Computed values

Crystal	System	Functional	Remark	Result
free-standing (112)-oriented anatase TiO2 film (I41/amd, 6 cation layers thick)	exchange of one O for 2 F on both faces, 1 per face per 29 Å² cell	HSE06 on r2SCAN+rVV10 geometries	not checked against measurements; the k-mesh can miss a band edge	EA (bulk band edge, mean of both faces) 5.92 eV
a free-standing (100) film of 12 cation layers cut from polar orthorhombic (Pca21) ZrO2	polar axis c, bare	one-shot HSE06 on r2SCAN+rVV10 orbitals and geometries	not checked against measurements; the k-mesh can miss a band edge	EA (bulk band edge, mean of both faces) 2.93 eV
unsupported ZnO(100) film (NaCl structure, Fm-3m, 8 cation layers)	clean slab	r2SCAN+rVV10	not checked against measurements; the k-mesh can miss a band edge	EA (bulk band edge, mean of both faces) 3.75 eV
a free-standing (110) film of 8 cation layers cut from polar orthorhombic (Pca21) HfO2	polar axis c, with 1 × (O added as a peroxide) on each face per 36 Å² cell	one-shot HSE06 on r2SCAN+rVV10 orbitals and geometries	not checked against measurements; the k-mesh can miss a band edge	χ (from bulk CBM, face with higher E_vac) 3.04 eV; electron affinity (EA) based on the bulk conduction band edge, on the side where the vacuum level is lower 1.21 eV
substrate-free Hf0.5Zr0.5O2 film 8 cation layers thick, cut parallel to the (011) plane of the monoclinic P21/c crystal	Hf and Zr ordered in alternating planes, 3 × (O → NH) per face per 38 Å² surface cell	HSE06 on r2SCAN+rVV10 geometries	not checked against measurements; sensitive to the arrangement of H; the k-mesh can miss a band edge	χ (from bulk CBM, face with higher E_vac) 0.89 eV; electron affinity (EA) based on the bulk conduction band edge, on the side where the vacuum level is lower 0.86 eV
free-standing α-Ga2O3(0001) slab (corundum, R-3c) with 6 cation layers	Miller indices referred to a 5.0 × 5.0 × 13.4 Å cell, 2 H2O adsorbed per 22 Å² surface cell on each side	r2SCAN+rVV10	not checked against measurements; some molecules are loosely bound and turn easily; sensitive to the arrangement of H; the k-mesh can miss a band edge	EA (bulk band edge, mean of both faces) 3.90 eV
unsupported monoclinic θ-Al2O3(100) film (C2/m, 6 cation layers)	planes indexed in a 11.8 × 2.9 × 5.6 Å lattice, (2×1) surface mesh, loading of 2 HF/33 Å² on each face	one-shot HSE06 on r2SCAN+rVV10 orbitals and geometries	not checked against measurements; sensitive to the arrangement of H; the k-mesh can miss a band edge	EA (bulk band edge, mean of both faces) 1.37 eV
freestanding (111) film of cubic-phase CeO2 (fluorite, space group Fm-3m) with a thickness of 8 cation layers	clean slab	r2SCAN+rVV10	not checked against measurements; the k-mesh can miss a band edge	EA (bulk band edge, mean of both faces) 4.51 eV
free-standing wz-AlN(11-20) (bulk space group P6_3mc, thickness of 10 cation layers)	27 Å² surface cell, 1 HCl added to each of the top and bottom faces	one-shot HSE06 on r2SCAN+rVV10 orbitals and geometries	not checked against measurements; sensitive to the arrangement of H; the k-mesh can miss a band edge	EA (bulk band edge, mean of both faces) 2.67 eV